{"compound": "monoclinic RbMn4O8", "space_group": "C2/m, No. 12", "method": "Boltzmann equation in the hybrid HSE06", "wave-like tunneling fraction of κ_L at 300 K from the Boltzmann transport equation with HSE06 [%]": 3.93, "mode-averaged phonon linewidth normalized by frequency at 300 K with the HSE06 hybrid functional [%]": 1.4}
{"compound": "chalcopyrite CuFeS2", "method": "Boltzmann equation in the hybrid HSE06", "wave-like tunneling fraction of κ_L at 300 K from the Boltzmann transport equation with HSE06 [%]": 1.00, "average phonon broadening relative to mode frequency at 300 K from the BTE with the HSE06 hybrid functional [%]": 4.00}
{"compound": "trigonal KNaLiAs", "space_group": "P-3m1, No. 164", "method": "Boltzmann equation in the hybrid HSE06", "wave-like tunneling fraction of κ_L at 300 K from the Boltzmann transport equation with HSE06 [%]": 9.34, "ratio of κ_L along the most conductive direction to that along the least conductive at 300 K (Boltzmann transport, HSE06)": 1.42, "lowest principal lattice thermal conductivity (LTC) at 300 K from an HSE06 phonon BTE calculation [W m-1 K-1]": 1.30, "average phonon broadening relative to mode frequency at 300 K from the BTE with the HSE06 hybrid functional [%]": 3.03, "HSE06 lattice thermal conductivity κ_lat at 300 K, averaged over x, y and z [W m-1 K-1]": 1.67}
{"compound": "tetragonal GdCuO2", "space_group": "I4_1/amd, No. 141", "method": "Boltzmann equation in the hybrid HSE06", "wave-like tunneling fraction of κ_L at 300 K from the Boltzmann transport equation with HSE06 [%]": 4.42, "average phonon broadening relative to mode frequency at 300 K from the BTE with the HSE06 hybrid functional [%]": 2.36}
{"compound": "orthorhombic CaGe2O5", "space_group": "Pbam, No. 55", "method": "Boltzmann equation in the hybrid HSE06", "wave-like tunneling fraction of κ_L at 300 K from the Boltzmann transport equation with HSE06 [%]": 6.28, "ratio of κ_L along the most conductive direction to that along the least conductive at 300 K (Boltzmann transport, HSE06)": 1.52, "lowest principal lattice thermal conductivity (LTC) at 300 K from an HSE06 phonon BTE calculation [W m-1 K-1]": 7.18, "average phonon broadening relative to mode frequency at 300 K from the BTE with the HSE06 hybrid functional [%]": 1.33, "HSE06 lattice thermal conductivity κ_lat at 300 K, averaged over x, y and z [W m-1 K-1]": 9.6}
{"compound": "orthorhombic ordered Sc0.5Al0.5N", "space_group": "Pmc2_1, No. 26", "method": "Boltzmann equation in the hybrid HSE06", "wave-like tunneling fraction of κ_L at 300 K from the Boltzmann transport equation with HSE06 [%]": 0.00, "HSE06 anisotropy ratio (max/min) of the lattice thermal conductivity at 300 K": 1.5, "smallest principal value of the lattice thermal conductivity tensor at 300 K (HSE06) [W m-1 K-1]": 40.25, "mode-averaged phonon linewidth normalized by frequency at 300 K with the HSE06 hybrid functional [%]": 0.6, "average κ_L at 300 K (HSE06, BTE) [W m-1 K-1]": 53.45}
{"compound": "LaTa3O9", "space_group": "Pnma", "method": "Boltzmann equation in the hybrid HSE06", "wave-like tunneling fraction of κ_L at 300 K from the Boltzmann transport equation with HSE06 [%]": 23.73, "mode-averaged phonon linewidth normalized by frequency at 300 K with the HSE06 hybrid functional [%]": 2.6}
{"compound": "monoclinic HgGaAlSiAs4", "space_group": "Pc, No. 7", "method": "Boltzmann equation in the hybrid HSE06", "wave-like tunneling fraction of κ_L at 300 K from the Boltzmann transport equation with HSE06 [%]": 1.33, "ratio of κ_L along the most conductive direction to that along the least conductive at 300 K (Boltzmann transport, HSE06)": 1.32, "lowest principal lattice thermal conductivity (LTC) at 300 K from an HSE06 phonon BTE calculation [W m-1 K-1]": 5.56, "average phonon broadening relative to mode frequency at 300 K from the BTE with the HSE06 hybrid functional [%]": 0.84, "average κ_L at 300 K (HSE06, BTE) [W m-1 K-1]": 6.35, "average lattice thermal conductivity at 300 K for a grain size of 50 nm (HSE06) [W m-1 K-1]": 1.9}